{"compound": "MgHg3S4", "space_group": "P-43m", "system": "manganese at the magnesium position, in the growth regime where the defect forms most readily", "method": "r2SCAN+rVV10 with HSE06 band edges", "formation energy for E_F in the middle of the band gap [eV]": -0.07}
{"compound": "Ti3GeO8", "space_group": "C222", "system": "germanium antisite on the titanium site, 2a site, fractional coordinates 0, 0, 0, growth limit where the defect forms most readily", "method": "r2SCAN with HSE06 band edges", "formation energy for E_F in the middle of the band gap [eV]": 0.32}
{"compound": "BaNb2O4", "space_group": "Pbcm", "system": "sulfur at the oxygen position, defect at 4d (0.48, 0.65, 0.25), synthesis conditions under which it forms most readily", "method": "r2SCAN with HSE06 band edges", "formation energy for E_F in the middle of the band gap [eV]": 0.58}
{"compound": "Rb2Li2SiO4", "space_group": "P-1", "system": "aluminum at the silicon position, in the growth regime where the defect forms most readily", "method": "r2SCAN with HSE06 band edges", "formation energy for E_F in the middle of the band gap [eV]": -0.14}